Simulation summary

- CuRh3Y2 (space group R-3m, No. 166): r²SCAN interband imaginary permittivity ε″ at 3 eV 14, interband imaginary permittivity ε″ at 5 eV 7.5
- SnZnCu4 (space group F-43m, No. 216): r²SCAN interband imaginary permittivity ε″ at 3 eV 11, interband imaginary permittivity ε″ at 5 eV 7.2
- K2CrO4 (space group Pnma): r²SCAN (remark: elastically unstable) elastic constant C11 64.6 GPa, elastic constant C12 19.9 GPa, elastic constant C13 19.1 GPa, elastic constant C22 44.4 GPa, elastic constant C23 17.2 GPa, elastic constant C33 52.3 GPa
- AlCoFeSi (space group Pmmm, No. 47): r²SCAN elastic constant C44 157 GPa, elastic constant C55 163 GPa, elastic constant C66 167 GPa
- NpBr4F (space group I4/m, No. 87): r²SCAN+rVV10 E_hull 63 meV atom⁻¹, energy of cohesion 3.72 eV atom⁻¹, density 5.05 g cm⁻³, spin-orbit-corrected formation energy per atom -1.786 eV atom⁻¹
- Hf4Bi2AsP (space group P-3m1): r²SCAN interband imaginary permittivity ε″ at 0.5 eV 55, interband imaginary permittivity ε″ at 0.75 eV 43, interband imaginary permittivity ε″ at 1 eV 34, interband imaginary permittivity ε″ at 1.25 eV 28, interband imaginary permittivity ε″ at 1.5 eV 23, interband imaginary permittivity ε″ at 2 eV 15
- SrCaNi2 (space group Amm2): r²SCAN spectral reflectance R(λ) at 450 nm 50 %, spectral reflectance R(λ) at 550 nm 47 %, spectral reflectance R(λ) at 633 nm 49 %, spectral reflectance R(λ) at 650 nm 49 %
- Ga2Ru3Y5 (space group I213, No. 199): r²SCAN magnitude of CQ(Ga) 39.0 MHz, highest NQR transition frequency for Ga 19.5 MHz
- Ba2NF (space group R-3m, No. 166): r²SCAN elastic constant C11 93.5 GPa, elastic constant C12 36.2 GPa, elastic constant C13 35.3 GPa, elastic constant C33 72.7 GPa, elastic constant C44 24.4 GPa, elastic constant C14 5.1 GPa
- NiSrSi2 (space group R-3m, No. 166): r²SCAN mean imaginary part of the interband dielectric function from 800 to 2500 nm 13
- GaAu3La2Ge4 (space group P-4m2, No. 115): r²SCAN Re(ε) at 633 nm -1.6, imaginary relative permittivity (2nk) at 633 nm 24
- Ni2Tl2NaF7 (space group I4/mmm, No. 139): r²SCAN+U electron eff. mass (ab plane) 0.57 m_0, electron effective mass along [001] 7.6 m_0
- Ni13Gd3B2 (space group P6/mmm, No. 191): r²SCAN magnetic moment per atom 1.1 μB per atom
- ScPb2KCl8 (space group P2/m, No. 10): r²SCAN+rVV10 shifted to the HSE06 gap long-wavelength refractive index 1.87, ε∞ 3.51, RI at 589 nm 1.93, optical birefringence (λ → ∞) 0.040, optical anisotropy Δn (589 nm) 0.041, Abbe number (νd) 23
- SrCeO3 (space group Pnma): r²SCAN B0 123 GPa; vs lab value: bulk modulus 110 GPa (GdFeO3-type perovskite, isothermal, from high-pressure compression)
- PuHgRbCl6 (space group P-31c, No. 163): r²SCAN+U E_f -1.8 eV atom⁻¹